Calculated properties

crystal & space group & functional & formation enthalpy [eV per atom] \\
\hline
Zr6RuIn2 & P-62m & r²SCAN & -0.4 \\
K2BaMgBr6 & P2_1/c & r²SCAN+rVV10 & -2.0 \\
InTi2Br8 & C2/m & r²SCAN+U+rVV10 & -1.1 \\
ZnSi64 & P-43m & r²SCAN & 0.0 \\